crystal; system; functional; remark; result
fluorine diffusing through bulk tungsten; -; DFT-r2SCAN; this method missed its lab check; migration barrier of the interstitial F 0.37 eV
grain-boundary diffusion of F in the Σ9 (114)[1-10] symmetric tilt boundary of bcc Mo; -; DFT-r2SCAN; this method missed its lab check; "migration barrier of the interstitial F (along [1-10]) 0.80 eV; migration barrier of the interstitial F (along [22-1]) 2.98 eV"
interphase-boundary diffusion of F along coincidence-matched Cu(111)/N-terminated WC-prototype TaN(0001); near-coincidence 4:3 cell, rotated through 30°, TaN layer under -0.6% and -0.6% in-plane strain; DFT-r2SCAN; "this method missed its lab check; an idealized interface; some host atoms leave their sites in the lowest form"; "migration barrier of the interstitial F (along [-101]) 0.15 eV; migration barrier of the interstitial F (along [1-21]) 0.15 eV"